## Nb5VCN5 (space group P3m1, trigonal)
WC results
theoretical band gap: 0.00 eV

## Sn7STe6 (space group R-3m, rhombohedral)
DFT-PBEsol results
B0: 49 GPa

## LiAsSe2 (space group R3m, rhombohedral)
TASK results
me*: 0.22 mₑ

## Ga4PAs2Sb (space group P-42m, tetragonal)
PET-OMAD-S (machine-learned potential) results
remark: without LO-TO splitting
highest-frequency Γ mode without LO–TO splitting: 322 1/cm

## BaCu4Sb2 (space group Cmmm, orthorhombic)
hybrid DFT (HSE06) results
remark: without LO-TO splitting
highest-frequency Γ mode without LO–TO splitting: 214 1/cm

## Ca2As3PN8 (space group P1, triclinic)
DFT-PBEsol results
aggregate shear-wave velocity VS: 3.154 km/s
Debye temperature from elastic wave velocities: 441.7 K

## ZnIn2SnN4 (space group I-4, tetragonal), +4.5% shear strain between [100] and [001]
DFT-PBEsol results
strain energy per atom: 7.982 meV per atom
shear stress τ: 3.961 GPa

## KMg4As3 (space group R-3m, rhombohedral)
mTASK results
me*: 0.37 mₑ

## zinc-blende ZnSe (space group F-43m), +3% uniaxial strain along [111], other dimensions held
DFT-PBEsol results
strain energy per atom: 6.764 meV per atom
longitudinal stress in uniaxial tension (+) or compression (−): 3.353 GPa

## CdS (space group P63mc)
DFT (LDA) results
theoretical band gap: 0.84 eV
expt.: CdS (hexagonal (greenockite)): band gap = 2.42 eV (direct)

## SrCu4In (space group F-43m, cubic), on the lattice of CaCu4In
hybrid DFT (HSE06) results
theoretical band gap: 0.00 eV

## Ti2BN (space group Cmcm, orthorhombic), +0.75% shear strain between [100] and [010]
PET-OMat-S (machine-learned potential) results
lowest optical phonon frequency at Γ (imaginary shown as negative): 179.8 1/cm

## Ca2SrO3 (space group P-3m1, trigonal)
DFT (LDA) results
ΔHf: -3.26 eV/atom

## Ru2Pt3 (space group R-3m, rhombohedral), +2.4% biaxial strain in the (0001) plane, other dimensions held
DFT (r2SCAN) results
remark: without LO-TO splitting
highest-frequency Γ mode without LO–TO splitting: 250 1/cm

## La3AgO6 (space group P2/m)
MACE-MPA-0 (machine-learned potential) results
remark: without LO-TO splitting
highest-frequency Γ mode without LO–TO splitting: 568 1/cm

## ZrTi2O6 (space group Cm)
r²SCAN+D3(BJ) results
remark: without LO-TO splitting
highest-frequency Γ mode without LO–TO splitting: 813 1/cm

## zinc telluride (space group P6422, hexagonal), +2.4% biaxial strain in the (11-20) plane, other dimensions held
hybrid DFT (HSE06) results
lowest optical phonon frequency at Γ (imaginary shown as negative): 50.30 1/cm

## TaWRu4 (space group Cmmm, orthorhombic)
HSE12s results
average volume per atom: 14.9 Å³/atom

## In4NSbPAs (space group Cm, monoclinic), +1.5% uniaxial strain along [010]
rSCAN results
theoretical band gap: 0.00 eV

## MnRuNiAl (space group F-43m, cubic), +2.25% uniaxial strain along [001], other dimensions held
WC results
average DOS within approximately ±0.2 eV of the Fermi level: 0.659 states/eV per atom
average Fermi velocity: 1.509 10⁵ m/s
spin polarisation near the Fermi level: 74.42 %
maximum atom-resolved spin moment: 3.067 μ_B

## ZrTaSi (space group I4/mmm, tetragonal)
SG4 results
lowest optical phonon frequency at Γ (imaginary shown as negative): 139.4 1/cm

## GaAl2NAs2 (space group Cm, monoclinic)
PET-MAD-S 1.6 (machine-learned potential) results
average volume per atom: 18.7 Å³/atom

## InGaSbP (space group P4/nmm, tetragonal)
hybrid DFT (HSE06) results
average volume per atom: 22.8 Å³/atom

## Zr2S3Se (space group Pm)
vdW-DF-cx results
average volume per atom: 23.0 Å³/atom